Calculated properties

compound  system  method  remark  result
H-transfer step from adsorbed CH₂NH to the Mo(110) surface, CH₂NH* → CH₂N* + H*  -  optB88-vdW//rev-vdW-DF2  the same calculation in rev-vdW-DF2 missed its lab check  intrinsic activation energy of the surface step, from the adsorbed reactant 0.97 eV; ETS − E(gas-phase reactant) -1.59 eV
N(CH₃)₂-precovered (3.6 nm⁻²), Si-terminated CoSi₂(111) with adsorbed SiH₃N(CH₃)₂  slab area 1.12 × 10⁻¹⁴ cm² per cell  r²SCAN+rVV10//rev-vdW-DF2  the same calculation in rev-vdW-DF2 missed its lab check on clean surfaces  E_ads (negative if bound) -0.50 eV
an isolated pair of neutral He and Ru atoms  lowest electronic state found, head-on collision, by centre-of-mass energy  scalar-relativistic Hartree-Fock  not checked against measurements  classical turning point at 1 eV 1.813 angstrom; classical turning point at 3 eV 1.450 angstrom; classical turning point at 10 eV 1.131 angstrom; classical turning point at 30 eV 0.878 angstrom; classical turning point at 100 eV 0.629 angstrom; classical turning point at 300 eV 0.4426 angstrom
gaseous WF4⁺  doublet, cation of: tungsten tetrafluoride  ωB97X-D3(BJ)  -  E_ZPE 0.256 eV; lowest harmonic vibrational frequency 166 cm-1; ω_max (harmonic) 820 cm-1
the gas-phase dissociative ionization e⁻ + GeH3(NH2) → GeH2(NH2) + H⁺ + 2 e⁻  -  ωB97M-V//ωB97X-D3(BJ)  not checked against measurements  Eth (thermochemical, 0 K) 16.85 eV
amorphous Si₃N₄, surface groups: 4.3 NH₂/nm² + 4.3 NH/nm²  acetic acid adsorbed, A = 1.16 nm², P = 10 Pa  transition-state theory on HSE06-D3(BJ)//r²SCAN+rVV10  not checked against measurements; one patch of a glass that a learned potential made; the slab has a lower form  log10 of the equilibrium fractional coverage by the intact molecule at 250 °C, ignoring reactions -4.3
bare Ru(0001)  reaction CH3O3S* → CH3* + O3S* at a full inhibitor layer of methanesulfonic acid (bound by MeSO3H → CH3SO3* + ½ H2; 5.7 per nm²), 1.57 nm² cell  optB88-vdW//r²SCAN+rVV10  r2SCAN+rVV10 missed its lab check on layers' densities and losses  kinetic barrier 1.26 eV
Ti(CH3CH(CH3)O)3(CH3C(CH3)O) adsorbed on Si/Ti-terminated C54-TiSi2(131) (axes a < b < c)  -  optB88-vdW//rev-vdW-DF2  the same calculation in rev-vdW-DF2 missed its lab check  formation energy relative to Ti(s), CH₄(g), H₂O(g) and H₂(g) 0.27 eV
decomposition of chemisorbed or physisorbed SiH₂Cl₂ to surface-bound SiH₂Cl and Cl on Co/Si-terminated CoSi(100)  -  harmonic transition-state theory on RPBE//rev-vdW-DF2  it probably has a faster way to split  log10 of the forward rate constant in s⁻¹ at 200 °C 9.0; log10 of the forward rate constant in s⁻¹ at 300 °C 9.7; log10 of the forward rate constant in s⁻¹ at 400 °C 10.2; log10 kb (s⁻¹ per site, unit coverages) at 300 °C 9.2; log10 of the reactive uptake coefficient per gas-surface collision at T = 300 °C -1.3
perovskite polymorph of BaCeO₃  space group Pnma, unstressed, pseudo-cubic axes ordered a ≤ b ≤ c, fixed-strain monodomain response at 0 K  DFT-LDA  -  εa(0) 26.2; zero-frequency dielectric constant for E ∥ b 25.1; static permittivity parallel to the c axis 25.1
perovskite SrTiO3 with 1 La for Sr and 1 Al for Ti in 4 formula units  lowest arrangement found, (001) film at +1% biaxial strain, space group P1, pseudocubic axes a ≤ b  r²SCAN+rVV10  not checked against measurements; for one orientation of the dopants; omits the quantum motion that keeps real SrTiO3 non-polar; includes local shifts around the defects  average polar displacement of Ti along a 0.028 angstrom; average b-axis polar displacement of titanium atoms 0.006 angstrom; c component of the average Ti polar displacement 0.007 angstrom
carbon–tin neutral-atom pair in isolation  lowest state found, head-on (180° c.m. scattering), c.m. energies  scalar-relativistic Hartree-Fock  not checked against measurements  classical turning point at 1 eV 1.651 angstrom; classical turning point at 3 eV 1.563 angstrom; classical turning point at 10 eV 1.377 angstrom; classical turning point at 30 eV 1.132 angstrom; classical turning point at 100 eV 0.856 angstrom; classical turning point at 300 eV 0.636 angstrom